Within RPBE on rescaled rev-vdW-DF2 geometries, a chemisorbed atomic O layer on the Ru(0001) surface (10.5 × 10¹⁴ O atoms/cm²) (remark: the same calculation in rev-vdW-DF2 missed its lab check on pure metals) is found to have an average adsorption energy per O atom relative to H2O(g) − H2(g), negative if exothermic of 0.22 eV.